Computed values

Compound & Symmetry & System & Theory & Remark & Result \\
\hline
H atom loss from the rearranged gas-phase ZrHCl3⁺ ion to give ZrCl3⁺ & - & - & ωB97M-V//ωB97X-D3(BJ) & not checked against measurements & E_diss at 0 K 0.95 eV \\
Mo(110) clean surface & - & reaction WCl5 → WCl4* + Cl* (dissociative adsorption), 1.12 nm² slab cell & r²SCAN+rVV10 & - & ZPE correction to the reaction energy, separated reactants → product 0.00 eV \\
O vacancy near the interface in Hf0.5Zr0.5O2/SiO2/Si(001) & - & 4.7 Å into the amorphous Hf0.5Zr0.5O2 from interface 3, the second interface of SiO2 with Hf0.5Zr0.5O2, at a site bonded to 2 Hf + 1 Zr, Fermi level at the VBM of Si, against O2 molecules & DFT-HSE06 & one site in one model; includes a wider rearrangement of the stack; not converged with the cell's size; a lower structure may be missing; not checked against measurements & formation energy, charge state +2 4.37 eV \\
bare cubic TaN(100), distorted & - & surface Ta atom (bonded to 5 N, and to 2 C of the adsorbate; 0.6 Å below the adsorbate-free surface's top heavy atom; one of 2 alike) beside intact adsorbed pyridine, coverage 0.65 per nm² & RPBE ΔSCF on r²SCAN+rVV10 geometries & its lab check passed, but had no case like this; the thin slab distorts; the surface is metastable, as it has a lower form; the slab is probably too thin, so it may be 0.4 eV off & Ta 4f7/2 chemical shift referenced to the substrate's own Ta 4f7/2 line -0.15 eV \\
BaNi2P4 & I4/mmm, no. 139 & structure optimized with r2SCAN & HSE06 + Boltzmann transport with a constant relaxation time & the same calculation in r2SCAN missed its lab check on Hall coefficients for a constant mean free path & ordinary Hall coefficient for B ∥ a and ωcτ ≪ 1 at 295 K (RH < 0 for electrons) 3.56 ×10⁻¹⁰ m³/C; low-field ordinary Hall coefficient RH at 295 K for B ∥ c 4.36 ×10⁻¹⁰ m³/C; direction-averaged ordinary low-field Hall coefficient RH at 295 K (negative for electrons) 3.83 ×10⁻¹⁰ m³/C \\
hydrolysis of Si(NH2)3–NHCH3 (a cluster mimicking SiCN) at the Si–N bond promoted by H3PO4(aq) & - & 3 extra explicit H2O, [etchant] = 1 M, second alternative to the lowest path found, associative & ωB97M-V/C-PCM//B3LYP-D4 & this method missed its lab check; ωB97M-V's Si-N barriers are far below those from measured etch rates & Δ‡G at 25 °C (greatest increase from the reactants or any preceding local minimum) 53.2 kJ mol⁻¹ \\
Ti2CdC & P63/mmc, no. 194 & structure optimized with r2SCAN & r²SCAN+SOC & - & average carrier speed at the Fermi level 5.03 ×10⁵ m/s \\
nickel monosilicide & Pnma, no. 62 & migration of the Zn interstitial, short axis b, intermediate axis a, long axis c & DFT-r2SCAN & - & QTAIM (Bader) net atomic charge of Zn at the saddle point 0.13 e; Zn magnetic moment at the saddle point 0.0 μB; relaxation volume at the saddle point 18.9 Å3; d_min(Zn-Ni) at the TS 2.23 Å; d_min(Zn-Si) at the TS 2.27 Å \\
fragmentation of gaseous GeF3(NH2) into GeF3 and NH2⁻ upon electron capture & - & - & B2GP-PLYP-D3(BJ)//ωB97X-D3(BJ) & not checked against measurements & 0 K thermochemical threshold energy 3.22 eV \\
amorphous SiBCN with 8 at.% H (Si28B24N54C8H10 model) & - & reaction Si-N + H2O → Si-OH + H-N of one molecule with one Si-N bond, at one 1.81 Å bond picked for a low product, with the attacked Si bonded to 4 N, and the leaving N to 2 B and 1 Si at angles of 98° and 110° to the bond & PBE0-D3(BJ) on r²SCAN+rVV10 geometries & the same calculation in r2SCAN+rVV10 missed its lab check on reaction energies; the glass is a bond-switching model; this glass's gap and easiest reactions may be those of defects; the molecule splits at another bond first & energy of reaction from the separated gas molecule and glass, negative when energetically favored -3.14 eV \\
free-standing (111) slab of polar orthorhombic (Pca21) Hf0.5Zr0.5O2 with 2 cation layers & - & polarized along c, alternating planes of hafnium and zirconium, 4 oxygen per 45 Å² of each face exchanged for 2 fluorine apiece & PBEsol on r²SCAN+rVV10 geometries & not checked against measurements; includes the effect of the field from its faces' net charge; it may have no barrier to the lower form; only metastable & area-normalized excess energy ΔE/2A (average of both faces, relative to the crystal and free HF and H2O at 0 K) -0.677 J m-2; energy with respect to the bulk monoclinic (P21/c) phase and isolated HF and H2O molecules at 0 K -424.5 meV per cation; ΔE per O → 2 F exchange vs. the bare slab (HF in, H2O out, negative if favorable) -1.356 eV \\
amorphous InGaO_x (In/Ga = 1/1) & - & O atom (bonded to 1 In and 2 Ga at 1.87 to 2.24 Å), melt-quench model no. 3, without defects & DFT-r2SCAN & such values missed their lab check; a learned potential made the glass & ¹⁷O NMR quadrupolar coupling parameter C_Q 5.57 MHz; EFG asymmetry parameter η 0.50 \\
decomposition of chemisorbed or physisorbed AlH(CH3)Cl to surface-bound AlH(CH3) and Cl on Al/Ir-terminated IrAl(110) & - & - & harmonic transition-state theory on rev-vdW-DF2 & this method missed its lab check on barriers; a bond is so stretched that an adsorbate may be little more than its pieces & log10 of the forward rate constant in s⁻¹ at 200 °C 10.0; log10 of the forward rate constant in s⁻¹ at 300 °C 10.4; log10 of the forward rate constant in s⁻¹ at 400 °C 10.7; lg(k_rev/s⁻¹) at 300 °C, site-normalised, unit coverages 11.6 \\
Ru(tmm)(CO)2 adsorbed on Ru(10-15) & - & tmm: trimethylenemethane & r²SCAN+rVV10//rev-vdW-DF2 & the same calculation in rev-vdW-DF2 missed its lab check & ΔEf [Ru(s), CH4(g), H2O(g), H2(g) reference] 4.31 eV \\
amorphous In-Ga-Zn oxide (In:Ga:Zn = 4:2:3) & - & In atom (bonded to 6 O; 2.50 Å from the defect) at interstitial H (charge -1; as a hydroxyl; nearest metals Zn at 2.5 Å, In at 2.5 Å, In at 2.5 Å, In at 2.7 Å and Zn at 2.9 Å) & DFT-r2SCAN & not checked against measurements; a learned potential made the glass; it may ionize in a larger cell; metals trap two of the electrons, and in HSE06 such forms are almost never as stable as charge +1; without the cell's charged background, about 0.2 eV higher per unit of positive charge; with the core hole its sign may differ & initial-state ΔBE(In 1s) vs. the In mean in the defect-free film 0.44 eV; In 1s BE shift (initial state only, same atom, defective minus pristine) 0.01 eV \\
an extra Al atom in densified amorphous SiO2 & - & charge +1, mean over cells & DFT-r2SCAN & the glass is a bond-switching model & Bader net charge qB of Al at the top of the migration barrier 1.67 e; N↑ − N↓ at the saddle point of migration 0 μB; distance between Al and the closest neighboring atom in the activated state of migration 1.87 Å; deformation energy of the glass at the diffusion transition state 3.30 eV \\
diamond cubic Si & Fd-3m & In on Si's site next to a vacancy of Si, charge 0, spin 1/2, about C2h symmetry, nucleus: Si with 3 Si at 2.35 to 2.38 Å and 1 In at 2.86 Å, with the most spin, mean of 2 alike & PBEsol on HSE06 geometries & sensitive to the k-mesh; the isotropic part lacks core polarization & isotropic hyperfine constant a(²⁹Si) -145 MHz; b(²⁹Si) (A∥ = a + 2b) -15.9 MHz \\
Ge(SiH3)(OH)2-SiH3 + H2O2 reaction in water (Ge–Si bond oxidation, cluster model of SiGe) & - & 3 additional explicit water molecules, 1 M etchant, stepwise oxidation & ωB97M-V/SMD//B3LYP-D4 & this method missed its lab check & ΔG of the reactant complex vs. separated reactants (25 °C) 18.1 kJ mol⁻¹; G(TS1) − ΣG(isolated reactants) at 25 °C (Si–O bond formation and 2 H transfers) 84.9 kJ mol⁻¹; Gibbs free energy of the first intermediate (bond intact) relative to the separated reactants at 25 °C 79.2 kJ mol⁻¹; Gibbs energy at 25 °C of the second transition state, where the germanium–silicon bond breaks, referenced to infinitely separated reactants 80.4 kJ mol⁻¹; second-intermediate free energy ΔG measured from the separate reactants at 25 °C (bond ruptured, nothing bound in its place) 27.6 kJ mol⁻¹; Gibbs energy of the third transition state relative to the separated reactants (Ge-O forms, O-O breaks and 2 H transfers, 25 °C) 66.4 kJ/mol \\
amorphous 2:1:1 indium-gallium-zinc oxide & - & O atom (bonded to 2 In, 1 Ga and 1 Zn; 3.52 Å from the defect) at an O vacancy holding one H (charge +1; as H on metal; the missing O was bonded to 3 In and 1 Zn; nearest metals Zn at 1.9 Å, In at 2.1 Å, In at 2.5 Å, In at 2.6 Å and Zn at 3.5 Å) & DFT-r2SCAN & not checked against measurements; a learned potential made the glass; without the cell's charged background, about 0.2 eV higher per unit of positive charge; with the core hole its sign may differ & initial-state ΔBE(O 1s) vs. the O mean in the defect-free film 0.33 eV; O 1s BE shift (initial state only, same atom, defective minus pristine) 0.09 eV \\
gas-phase ion-pair formation e⁻ + MoOCl(NEt2) → MoCl(NEt2)⁺ (rearranged) + O⁻ + e⁻ & - & - & PBE0-D3(BJ)//ωB97X-D3(BJ) & not checked against measurements; a ground state's spin is unsure & 0 K thermochemical threshold energy 11.50 eV \\
gas-phase reaction GaMe2(acac) → GaMe2 + acac & - & acac: acetylacetonato & a collision-limit estimate on r²SCAN-D4//PBE0-D3(BJ) & not checked against measurements & log10 k∞ (s⁻¹), upper bound, 200 °C -28.5; log10 k∞ (s⁻¹), upper bound, 300 °C -19.9; log10 k∞ (s⁻¹), upper bound, 400 °C -13.9 \\
clean (110)-oriented RuAl surface & - & C atom (in C4H9S; bonded to 3 H and C) of reacted BuSH (split into C4H9S (on Ru) and H (on Ru)), adsorption density 1.00 nm⁻² & RPBE ΔSCF on r²SCAN+rVV10 geometries & not checked against measurements; other products may be lower & core-level C 1s binding-energy shift (relative to C bonded to 3 H and C in gaseous BuSH, after adding the adsorbate-free surface's work function) -1.35 eV \\
reaction HF + Y(OH)2(OYCl2(H2O))(H2O) → YFCl2(H2O) + Y(OH)3(H2O) in water & - & 1 M undissociated species in pure water, implicit solvent only & r²SCAN-D4/SMD//B3LYP-D4 & checked against only a few measurements; the continuum hydrates HF too weakly & ΔG of reaction (25 °C) -23.4 kJ mol⁻¹ \\
Gd-doped tetragonal (P42/nmc) Hf0.5Zr0.5O2 with Gd on 6.25% of cation sites and compensating vacancies on 1.56% of O sites & - & σ = 0, single SQS configuration, Hf15Zr15Gd2O63 & DFT (LDA) & not checked against measurements & smallest pseudocubic lattice constant 5.040 Å; median of the three pseudocubic lattice parameters 5.056 Å; longest cell edge in the pseudocubic setting 5.087 Å \\
zinc-blende Ge0.5Si0.5 & F-43m, no. 216 & point defect Na_i, ordered model, q = +1, without phonon-carrier scattering & PBEsol (partly with r²SCAN force constants) + T-matrix and Boltzmann transport & the same calculation in r2SCAN missed its lab check on dopants that give free carriers; the real, disordered material conducts heat much less well & n_defect for a 10% reduction in κL at 300 K 1.7e+19 per cm³; n_defect for a 50% reduction in κL at 300 K 3.1e+20 per cm³ \\
isolated Cs⁰–Tl⁰ atom pair & - & lowest-lying electronic state obtained & scalar-relativistic r²SCAN & - & energy of the next electron configuration found above the lowest at 2.8 Å separation 0.54 eV; energy of the next electron configuration found above the lowest at 3 Å separation 0.26 eV \\
melt-quenched amorphous InGaZnO4 (quench rate 270 K/ps) & - & O atom (bonded to 2 Ga and 1 Zn at 1.83 to 2.02 Å), melt-quench model no. 7, without defects & r²SCAN with semicore states & such values missed their lab check; a learned potential made the glass & ¹⁷O NMR quadrupolar coupling parameter C_Q 4.66 MHz \\
fcc copper (100) surface with 4.9 nitrogen atoms per square nanometer, deposited at random sites and annealed & - & arithmetic mean, n = 2 samples, simulation cell 102 Å² in area & DFT-r2SCAN & some of the deposited atoms didn't stay & d_Cu-N (mean, added atom–substrate bonds) 1.93 Å \\
gaseous CrF5 & - & name: chromium pentafluoride & ωB97M-V//ωB97X-D3(BJ) & - & ΔE_relax (anion, neutral geometry → anion geometry) -0.47 eV \\
RuCp2 adsorbed on α-cristobalite SiO2(101) with 4.9 Si-CH3 per nm² & - & not dissociated, surface concentration 0.61E14 cm-2 & r²SCAN+rVV10 & not checked against measurements & E_ads (negative for stable adsorption) -0.56 eV \\
a-HfO2 slab with 6.7 surface OH per nm² & - & reaction HfCpCl3 → Hf(C5H5)Cl2* + Cl* (HfCpCl3 = trichloro(cyclopentadienyl)hafnium), lateral cell area: 1.19 nm² & ωB97M-V//r²SCAN+rVV10 & not checked against measurements; one patch of a glass that a learned potential made & E(adsorbed products) − E(separated reactants) -2.25 eV \\
the gas-phase dissociative ionization e⁻ + SeH(NCO) → SeH + NCO⁺ + 2 e⁻ & - & - & ωB97M-V//ωB97X-D3(BJ) & not checked against measurements & 0 K thermochemical threshold energy 14.10 eV \\